Compound & Symmetry & System & Theory & Quadrupole splitting ΔE$_{Q}$ of Au [mm/s] & Principal EFG component V$_{zz}$ at the Au site [×10²¹ V/m²] & Gold electric field gradient (EFG) asymmetry parameter \\
\hline
YCuAuGa$_{2}$ & P4/nmm & 197Au Mössbauer parameters & r²SCAN & -0.77 & -7.23 & 0.00 \\